Computed values

Crystal, Space group, Case, Theory, Remark, Result
Bi2Sr2O2S3, C2/m, "(010) slab, 4.0 Å thick layer", DFT-HSE06, -, calculated VBM–CBM gap 3.7 eV
Ti3Ta2Ge3, P63/mcm, "neutral Ta vacancy, 32-atom cell, from the pure elements", DFT-PBEsol, -, formation energy 1.5 eV
VO2, Cmcm, "(010) slab, 10.4 Å thick layer", DFT-r2SCAN, -, EA 3.7 eV
Zn3Cd3S4Se2, P1, "neutral selenium on the sulfur site (site 1 of 2), 36-atom supercell, elemental reference states", DFT-PBEsol, -, formation energy 0.3 eV
In2AgSc3, P-3m1, "(10-10) slab, 12.8 Å thick layer", HSEsol, doubtful: it includes the strain energy of another functional's geometry, surface energy σ 1.3 J m-2
AgW, Cmme, "(100) slab, 9.4 Å thick layer", DFT-HSE06, -, electronic density of states near the Fermi level (within about 0.2 eV) 0.467 states/eV per atom
Al4Ag4Cu, I4/mmm, -, PET-OMat-S (machine-learned potential), -, bulk modulus B_0 90 GPa
Nb3Sc6Li2NaN12, Fmm2, -, r²SCAN+D3(BJ), doubtful, ⟨ε_∞⟩ 8.946; static refractive index n(0) averaged over directions 2.991
BiAuPtBaSb, P2_1/m, "(010) slab, 7.2 Å thick layer", DFT-r2SCAN, doubtful, electronic density of states near the Fermi level (within about 0.2 eV) 0.569 states/eV per atom
Sn2InAu4, Pbam, -, MACE-MPA-0 (machine-learned potential), doubtful: it relaxed to a cell whose proportions differ from the given one's by over 8%, bulk modulus B_0 50 GPa
TiMo5Al2, R-3m, "neutral Al vacancy, 32-atom cell", DFT-HSE06, -, electronic density of states near the Fermi level (within about 0.4 eV) 0.551 states/eV per atom
Mg2Rh, Cmcm, "(001) surface, 13.4 Å film", PET-OMAD-S (machine-learned potential), -, surface energy σ 0.8 J m-2
Pd2Si, P31m, "gallium on the palladium site (11-fold site), 1 in every 18 substituted", DFT-HSE06, doubtful: it includes the strain energy of another functional's geometry, substitution energy 1.4 eV
Au7ZnIn2Sb2, Fmmm, "Ni substituting for Au (6-fold site), 1 in 14", vdW-DF2, doubtful: it includes the strain energy of another functional's geometry, substitution energy 0.2 eV
RuTa11, Immm, "(001) slab, 20.6 Å thick layer", DFT-PBEsol, -, surface energy σ 2.8 J m-2
ZnCuLa2Si2, P-6m2, "neutral silicon on the copper site, 24-atom supercell, elemental reference states", r²SCAN+SOC, -, formation energy -0.9 eV
Mo2NbS5Se, Cm, "ultrathin sheet, 2-layer slab", N12, -, calculated VBM–CBM gap 0.0 eV
PdRhSe3, R-3, "(10-10) surface, 5.5 Å film", PET-OMAD-S (machine-learned potential), -, surface energy σ 0.8 J m-2
ScInGaN3, P3m1, "Y substituting for Sc (site 2 of 2), 1 in 6", DFT-HSE06, -, calculated maximum gap around the Fermi energy 1.934 eV; calculated occupied-unoccupied gap 1.934 eV
ullmannite-type IrSbSe, -, "(001) slab, 12.4 Å thick layer", GW (G₀W₀@r²SCAN), -, calculated VBM–CBM gap 1.0 eV
Hf4C2AsTe, P-6m2, -, DFT-HSE06, -, calculated VBM–CBM gap 0.0 eV
Al2Mo3W3, R32, "(10-10) slab, 4.0 Å thick layer", HISS, -, calculated VBM–CBM gap 0.0 eV
Sc2S, P4/nmm, "neutral O interstitial, 24-atom cell", DFT-r2SCAN, -, max. displacement of host atoms 0.239 Å
Ti3B4, Immm, -, MS-B86bl, doubtful: it includes the strain energy of another functional's geometry, formation enthalpy -0.9 eV per atom